Formula	Symmetry	Case	Theory	Remark	Result
GeSi3	P-4m2, No. 115	Li_i, alloy with an ordered atomic arrangement	DFT (r2SCAN)	may be far off, from a poor partition	lithium Bader net charge at a total defect charge of +1 0.86 e
zinc-blende aluminum arsenide	F-43m, No. 216	Li_Al	DFT (r2SCAN)	-	lithium Bader net charge at a total defect charge of -2 0.85 e
alpha-gallium oxide	-	Li_i	DFT (r2SCAN)	-	lithium Bader net charge at a total defect charge of +1 0.88 e
wurtzite AlN	P63mc	Li on Al's site	DFT (r2SCAN)	this charge state isn't settled	lithium Bader net charge at a total defect charge of 0 0.87 e
2H-WS2	P63/mmc	Li on W's site	r²SCAN+rVV10	-	lithium Bader net charge at a total defect charge of 0 0.87 e
zinc-blende gallium arsenide	-	Li_Ga	DFT (r2SCAN)	-	lithium Bader net charge at a total defect charge of -2 0.84 e